Simulation summary

cubic BiAgCs2I6 was studied in GGA-PBEsol, where its volume equals 42.5 Å³ per atom. orthorhombic Pb4BaTeS4 (Imm2, no. 44) was studied in PET-OMat-S (machine-learned potential), where its volume equals 30.1 Å³ per atom. Within SOGGA, MnReAl (I4mm) is found to have a volume of 12.6 Å³ per atom. Within EAM (force field), Fe2Pt3Ni (P4/mmm) is found to have a volume of 12.8 Å³ per atom. triclinic Al2Ga4Ag6Se5S7 (P1, no. 1) was studied in r²SCAN, where its volume equals 22.7 Å³ per atom. Within rVV10, monoclinic ordered GaSe0.5S0.5 (P2/m, no. 10) is found to have a volume of 24.1 Å³ per atom. hexagonal GaNiMg (P-62m, no. 189) was studied in GGA-PBEsol, where its volume equals 14.3 Å³ per atom. Within r²SCAN+D3(BJ)-ATM, Na3VTe4 (R3m) is found to have a volume of 30.0 Å³ per atom.